First-principles data

HSEsol run on monoclinic HfO2 in P21/c, In on Hf's site next to Ta on Hf's site, in its lowest form at each charge (remark: not checked against measurements) finished: lowest eigenvalue of the elastic dipole tensor in charge state 0 (positive for lattice expansion) = -2.8 eV, middle principal value of the elastic dipole tensor Pij at q = 0 (positive = expands the crystal) = -2.0 eV, elastic dipole tensor, max. principal value (q = 0, > 0 for expansion) = 0.5 eV
HSE run on beta-Si3N4 in P63/m, C on Si's site next to C on Si's site, in its lowest form at each charge (remark: the supercell may bias an open shell's anisotropy; not checked against measurements) finished: minimum eigenvalue of the elastic dipole tensor P(q = +1), electron chemical potential at the VBM (positive for a defect that expands the host) = -40.1 eV, elastic dipole P_mid (intermediate eigenvalue, positive for outward expansion of the crystal), charge +1, EF = VBM = -26.7 eV, largest elastic dipole eigenvalue at charge +1, Fermi energy at the valence-band maximum (positive if the lattice expands) = -8.8 eV